Calculated properties

Q: What does DFT-PBEsol give for Ga1 In1 P2 in P3m1 (-1.2% biaxial strain in the (0001) plane) (remark: doubtful)?
A: The orientationally averaged electronic relative permittivity εr,∞ is 10.79 and the mean long-wavelength refractive index is 3.284.

Task: estimate the DFT-PBE result for NaPt2 in Fd-3m (on the lattice of CaPt2).
Answer: wavenumber of the lowest-lying optical phonon at the Brillouin zone centre (negative if imaginary) 75.90 cm⁻¹

Q: What does vdW-DF-C09 give for MgCr2O4 in Cmc21?
A: The maximum local spin moment is 2.561 μB.
As measured, MgCr2O4 (phase not stated) has an ordered moment of 2.63 μB (for Cr, 4.2 K).

Task: estimate the DFT-PBE result for BaSrZr2O6 in Pmm2.
Answer: volume 14.9 A^3/atom

Q: What does DFT-PBE give for Ca1 O6 Sr1 Ti1 Zr1 in F-43m (remark: doubtful: it includes the strain energy of another functional's geometry)?
A: The formation enthalpy is -3.13 eV atom⁻¹.

Q: What does MEAM (force field) give for alpha2-Ti3Al (+3.6% shear strain between [0001] and [1-100])?
A: The energy difference ΔE with respect to the unstrained lattice is 3.108 meV/atom and the shear stress τ is 1.623 GPa.

Task: estimate the PET-OMAD-S (machine-learned potential) result for GeSi3 in R3m.
Answer: wavenumber of the lowest-lying optical phonon at the Brillouin zone centre (negative if imaginary) 84.45 cm⁻¹

Q: What does DFT-PBEsol give for Ge3 N8 Si3 in R3 (-0.8% biaxial strain in the (10-10) plane)?
A: The volume is 10.3 A^3/atom.

Task: estimate the r²SCAN+D3(BJ) result for I2 P2 Si1 Ti1 in Pm (at 0.5 GPa).
Answer: volume 25.6 A^3/atom

Q: What does r²SCAN+D3(BJ) give for Ag1 Al1 in Cmmm (at 5 GPa)?
A: The D(E) averaged from about 0.2 eV below to about 0.2 eV above EF is 0.238 states/eV per atom and the average Fermi velocity is 10.67 10⁵ m/s.

Q: What does DFT-PBEsol give for N1 W2 in I4_1/amd?
A: The density ρ is 17.74 g cm⁻³, the mean nearest-neighbour (NN) spacing is 2.098 Å, the lattice parameter a is 4.253 Å, the unit-cell parameter c is 7.899 Å and the average W-site bond length (3 nearest neighbors) is 2.119 Å.
Experiment gives N1 W2 (cubic, Fm-3m) a density of 17.7 g/cm³.

Task: estimate the SevenNet-0 (machine-learned potential) result for Fe2 Pd1 Pt1 in Pmmm.
Answer: arithmetic mean of the Voigt and Reuss shear moduli 60.83 GPa, E_VRH 158.2 GPa, Poisson's ratio (Voigt–Reuss–Hill average) 0.300, polycrystalline P-wave velocity 4.144 km/s, speed of sound (shear waves, polycrystal) 2.214 km/s and Debye temperature from elastic constants 306.8 K

Task: estimate the PET-MAD-S 1.6 (machine-learned potential) result for Ga1 N1 in P6_3/mmc.
Answer: energy relative to wurtzite 619.3 meV/atom

Q: What does DFT-PBE give for Sn2Ge3SiN8 in Pm (+2% biaxial strain in the (001) plane)?
A: The conduction-band effective mass is 0.20 m_e.

Q: What does DFT-PBE give for Al1 B1 N4 Sc2 in Pm (remark: doubtful: the gap is so narrow that the bands may be inverted)?
A: The hole conductivity effective mass (directional harmonic mean) is 1.938 m_e.

Q: What does SCAN give for Re3Mn3In2C2 in P-4m2 (-4.5% biaxial strain in the (001) plane, other dimensions held) (remark: not the ground state)?
A: The total magnetic moment per atom is 0.78 μB per atom.